formula, space group, case, functional, remark, result
monoclinic zirconia, -, "In at the Zr position (InZr), charge 0, spin 1/2, about C1 symmetry, nucleus: O with 2 Zr at 2.04 to 2.11 Å and 1 In at 2.10 Å, 2.72 Å from the atom with the most spin", DD-PBE0 on HSE06 geometries, "a lower, rearranged state exists", isotropic ¹⁷O hyperfine coupling a -5.71 MHz; axial ¹⁷O hyperfine coupling b (A∥ = a + 2b) -5.33 MHz; quadrupole coupling eQVzz/h of ¹⁷O -2.49 MHz; net spin on the atom (in its Voronoi cell) 0.029 electrons
magnesium oxide (MgO), -, "Ti at the Mg position (TiMg), charge +1, spin 1/2, about D4h symmetry, nucleus: O with 1 Ti at 2.09 Å and 5 Mg at 2.12 to 2.14 Å, 2.09 Å from the atom with the most spin, mean of 4 alike", PBEsol on HSE06 geometries, -, isotropic ¹⁷O hyperfine coupling a 2.16 MHz; axial ¹⁷O hyperfine coupling b (A∥ = a + 2b) -4.46 MHz; quadrupole coupling eQVzz/h of ¹⁷O 0.88 MHz; net spin on the atom (in its Voronoi cell) 0.033 electrons
A-type lanthanum oxide, -, "O-O pair (Oᵢ–Oᵢ), charge -1, spin 1/2, about C1 symmetry, nucleus: O with 6 O at 2.41 to 2.65 Å and 6 La at 2.53 to 2.72 Å, part of the defect and with the most spin", r²SCAN on HSE06 geometries, this charge is never the stable one; in a test radical the isotropic part was over 25% off the all-electron value, isotropic ¹⁷O hyperfine coupling a -83.3 MHz; axial ¹⁷O hyperfine coupling b (A∥ = a + 2b) -108 MHz
m-hafnium oxide, -, "Mg-Nb pair (MgHf–NbHf), charge -2, spin 1/2, about C1 symmetry, nucleus: O with 3 Hf at 2.15 to 2.25 Å and 1 Nb at 2.18 Å, 2.18 Å from the atom with the most spin", DD-PBE0 on HSE06 geometries, -, isotropic ¹⁷O hyperfine coupling a 1.71 MHz; axial ¹⁷O hyperfine coupling b (A∥ = a + 2b) -3.87 MHz; quadrupole coupling eQVzz/h of ¹⁷O -1.07 MHz; net spin on the atom (in its Voronoi cell) 0.036 electrons
rutile germanium dioxide, -, "Zn at the Ge position (ZnGe), charge 0, spin 1, about Cs symmetry, nucleus: O with 2 Ge at 1.87 to 1.91 Å and 1 Zn at 1.97 Å, 3.07 Å from the atom with the most spin", r²SCAN on HSE06 geometries, in a test radical the isotropic part was over 25% off the all-electron value, isotropic ¹⁷O hyperfine coupling a -23.7 MHz; axial ¹⁷O hyperfine coupling b (A∥ = a + 2b) -15.7 MHz
ordered Hf₀.₅Zr₀.₅O₂, "Pc, No. 7", "Al-Ta pair (AlHf–TaHf), polar orthorhombic phase, Hf and Zr in alternate (001) planes, charge +1, spin 1/2, about C1 symmetry, nucleus: O with 1 Al at 1.95 Å, 1 Zr at 2.37 Å and 1 Hf at 2.47 Å, with the most spin", HSE06, -, isotropic ¹⁷O hyperfine coupling a -48.7 MHz; axial ¹⁷O hyperfine coupling b (A∥ = a + 2b) -120 MHz; quadrupole coupling eQVzz/h of ¹⁷O -12.9 MHz; field-gradient asymmetry η 0.30; net spin on the atom (in its Voronoi cell) 0.794 electrons; net s spin on the atom (in its PAW sphere) 0.012 electrons
hafnon (hafnium silicate), -, "Ti-vacancy pair (TiHf–VO), charge +1, spin 1/2, about Cs symmetry, nucleus: O with 1 Si at 1.62 Å, 1 Hf at 2.09 Å and 1 Ti at 2.16 Å, 2.16 Å from the atom with the most spin, mean of 2 alike", PBEsol on HSE06 geometries, -, isotropic ¹⁷O hyperfine coupling a 1.46 MHz; axial ¹⁷O hyperfine coupling b (A∥ = a + 2b) -1.70 MHz; net spin on the atom (in its Voronoi cell) 0.009 electrons
rutile (titanium dioxide), -, "Hg at the Ti position (HgTi), charge -1, spin 1/2, about Ci symmetry, nucleus: O with 2 Ti at 1.83 to 1.86 Å and 1 Hg at 2.31 Å, 2.31 Å from the atom with the most spin, mean of 2 alike", PBEsol on HSE06 geometries, this charge is never the stable one, isotropic ¹⁷O hyperfine coupling a -1.90 MHz; axial ¹⁷O hyperfine coupling b (A∥ = a + 2b) -6.52 MHz; quadrupole coupling eQVzz/h of ¹⁷O -2.32 MHz; net spin on the atom (in its Voronoi cell) 0.039 electrons
bixbyite indium oxide, -, "Ga-Ga pair (GaIn–GaIn), charge +1, spin 1/2, on the In site with 6 O at a mean 2.18 Å and the In site with 6 O at a mean 2.19 Å, about C1 symmetry, nucleus: O with 4 In at 2.13 to 2.27 Å, 2.65 Å from the atom with the most spin", DD-PBE0 on HSE06 geometries, -, isotropic ¹⁷O hyperfine coupling a -10.9 MHz; axial ¹⁷O hyperfine coupling b (A∥ = a + 2b) -14.2 MHz; quadrupole coupling eQVzz/h of ¹⁷O -1.28 MHz; net spin on the atom (in its Voronoi cell) 0.079 electrons
theta-Al2O3, C2/m, "Si on Al's site next to interstitial H, charge +1, spin 1/2, on the Al site with 4 O at a mean 1.77 Å, about C1 symmetry, nucleus: O with 1 Si at 1.66 Å and 2 Al at 1.91 to 1.96 Å, 2.16 Å from the atom with the most spin", PBEsol on HSE06 geometries, this charge is never the stable one, isotropic ¹⁷O hyperfine coupling a -53.2 MHz; axial ¹⁷O hyperfine coupling b (A∥ = a + 2b) -10.1 MHz; net spin on the atom (in its Voronoi cell) 0.061 electrons
zinc oxide (ZnO), -, "Cu-S pair (CuZn–SO), charge +2, spin 1/2, about C1 symmetry, nucleus: O with 4 Zn at 1.94 to 1.98 Å, 4.84 Å from the atom with the most spin", PBEsol on HSE06 geometries, -, isotropic ¹⁷O hyperfine coupling a -4.66 MHz; axial ¹⁷O hyperfine coupling b (A∥ = a + 2b) -3.32 MHz; quadrupole coupling eQVzz/h of ¹⁷O 0.72 MHz; net spin on the atom (in its Voronoi cell) 0.020 electrons
beta-gallium oxide, -, "Ca-Ga pair (Ca_{Ga}–Gaᵢ), charge +1, spin 1/2, on the Ga site with 6 O at a mean 2.00 Å, about C1 symmetry, nucleus: O with 3 Ga at 1.84 to 1.94 Å, 2.91 Å from the atom with the most spin", HSE06, this charge is never the stable one, isotropic ¹⁷O hyperfine coupling a -89.6 MHz; axial ¹⁷O hyperfine coupling b (A∥ = a + 2b) -13.6 MHz; quadrupole coupling eQVzz/h of ¹⁷O 6.04 MHz; field-gradient asymmetry η 0.29; net spin on the atom (in its Voronoi cell) 0.088 electrons; net s spin on the atom (in its PAW sphere) 0.010 electrons